| formula | space group | functional | remark | result |
|---|---|---|---|---|
| LaSi on Si(110) | - | r²SCAN with HSE06 band edges | - | Schottky barrier Φn 0.512 eV; Schottky barrier Φp 0.607 eV |
| rhombohedral Bi(01-12) on a hexagonal perovskite Ba5Nb4O15(0001) substrate | - | r²SCAN+rVV10 with HSE06 band edges | this method failed a lab check: a barrier's change between two metals on one substrate | Schottky barrier Φn 1.33 eV; Schottky barrier Φp 2.78 eV |
| monolayer GeSe on Cu(110) | - | r²SCAN+rVV10 with HSE06 band edges | the sheet didn't stay whole; this method failed a lab check: a barrier's change between two contacts, against spectra | Schottky barrier Φn 0.937 eV; Schottky barrier Φp 0.933 eV |
| WSi2 on Ge(111) | - | r²SCAN with HSE06 band edges | - | Schottky barrier Φn 0.736 eV; Schottky barrier Φp -0.0832 eV |
| Zr on GaSb(001) | - | r²SCAN with HSE06 band edges | this method failed a lab check: a barrier's change between two contacts on one III–V crystal; this method failed a lab check: a barrier's change between two nitrides or other such compounds on Si or Ge | Schottky barrier Φn 0.322 eV; Schottky barrier Φp 0.216 eV |
| rhombohedral AgInO2(01-12)/cubic BAs(110) | - | r²SCAN+rVV10 with HSE06 band edges | - | ΔEv (AgInO2 relative to BAs) -1.33 eV; ΔEc (AgInO2 relative to BAs) -1.47 eV |
| orthorhombic P(010)/cubic GaAs(110) interface | - | r²SCAN+rVV10 | - | ideal work of separation 0.273 J m⁻²; shortest film–substrate distance 3.43 angstrom; interface dipole 0.0878 eV |
| B1 N1 Zr4 | Imma | r²SCAN | - | compression modulus 125 GPa |